Within PBE, Be5Cd3Hg3S12Zn (space group P31m, no. 157) (under biaxial strain of -4.5% in the (0001) plane, other dimensions fixed) is found to have a hole mass (harmonic mean over directions) of 0.384 m_e, an energy relative to the unstrained cell of 36.88 meV/atom and a mean in-plane stress, positive in tension of -6.823 GPa.
A sheet of As2S3 was studied in PET-OMAD-S+D3(BJ) (machine-learned potential), where its energy of formation equals -0.1 eV/atom.
Within GW (G₀W₀@PBE), zinc blende GaN (space group F-43m, no. 216) (-0.75% (001) biaxial strain) is found to have a calculated band gap of 2.7 eV. In experiments on unstrained GaN (cubic, F-43m), the band gap is 3.23 eV (300 K).
AuNiSn2 (space group P-3m1, no. 164) (constrained to the PdNiSn2 lattice) was studied in revTPSS, where its density of states within about 0.2 eV of the Fermi level equals 0.397 states/eV per atom and its mean Fermi velocity equals 8.124 10⁵ m/s.
Hf3N4Zr (space group Imm2, no. 44) was studied in LDA, where its density of states within about 0.2 eV of the Fermi level equals 0.251 states/eV per atom.
Within revTPSS, Cl3In (space group R-3c, no. 167) is found to have a mean electron mass of 0.44 m_e.
Mo2N3Nb (space group P-6, no. 174) (+0.75% strain applied along the [0001] axis) was studied in r²SCAN, where its lattice constant a equals 5.135 Å, its lattice constant c equals 2.912 Å, its density equals 8.162 g/cm³, its mean distance to the nearest neighbour equals 2.036 Å, its shortest distance from N to its first shell of neighbours equals 1.973 Å and its longest distance from N to its first shell of neighbours equals 2.167 Å.
tetragonal perovskite O3PbTi (-0.8% (110) biaxial strain) was studied in PBEsol, where its calculated smallest direct gap equals 2.290 eV.